## Cu3Ti2Ta2O12 (copper titanium tantalum oxide) (C2/m), (001) surface, outermost layer 2 O, subsurface Cu2Ti2O2, from the bulk band edges
HSE06 results
E_vac − E_VBM: 7.60 eV

## SrZr4(PO4)6 (R-3), point defect Li_Sr, under the most favorable growth conditions for the defect
r2SCAN with HSE06 band edges results
remark: further charges may be stable
ΔEf(q = +1) with the Fermi energy at the VBM: 2.10 eV
ΔEf(q = 0) with the Fermi energy at the VBM: 1.59 eV
ΔEf(q = -1) with the Fermi energy at the VBM: 2.97 eV